DFT results

the gas-phase ion-pair formation e⁻ + C2H5I → C2H5⁺ + I⁻ + e⁻, parent molecule: iodoethane by PBE0-D3(BJ)//ωB97X-D3(BJ) (remark: not checked against measurements) -> thermodynamic threshold energy at 0 K 7.52 eV
MoO2Cl2(a) → MoOCl2(a) + O(a) on the Si-terminated (110) face of Mo5Si3 by optB88-vdW//rev-vdW-DF2 (remark: this method puts whole depositions too far uphill) -> ΔE_rxn (species adsorbed separately) -1.01 eV
CO2 surface species on an Al3Ta(110) slab with aluminum termination by rev-vdW-DF2 (remark: this method missed its lab check) -> adsorption energy E_ads (negative = bound) -0.99 eV, formation energy w.r.t. H2O(g) + CH4(g) + H2(g) 0.99 eV
neutral Al atom interacting with a neutral Cs atom in vacuum, lowest electronic state found, classical scattering by the repulsive part of the potential, by centre-of-mass energy by scalar-relativistic LDA (remark: not checked against measurements) -> momentum transfer cross-section σmt at a collision energy of 100 eV 4.53 Å², momentum transfer cross-section σmt at a collision energy of 300 eV 2.50 Å², momentum transfer cross-section σmt at a collision energy of 1000 eV 1.24 Å², momentum transfer cross-section σmt at a collision energy of 3000 eV 0.581 Å²